DFT results

According to PET-MAD-S 1.6 (machine-learned potential), Li2AcBS4 (space group I-42m) has a shear modulus (VRH average) of 36.50 GPa, an E_Hill of 91.98 GPa, an elastic tensor component C11 of 115.1 GPa, an elastic tensor component C12 of 33.14 GPa, an elastic tensor component C13 of 44.20 GPa and an elastic tensor component C33 of 101.3 GPa.
According to SevenNet-l3i5 (machine-learned potential), Ta₁₀CoIr (space group No. 12) has a shear modulus (VRH average) of 36.41 GPa, an E_Hill of 103.2 GPa, a highest Γ-point phonon frequency of the simulation cell of 197.0 cm^-1, a formation energy referenced to the Cmmm phases of Ta₅Ir and Ta₅Co of 1.080 meV per atom, a polycrystalline Poisson's ratio ν (Hill average) of 0.418 and an aggregate compressional wave velocity VP of 3.959 km s⁻¹.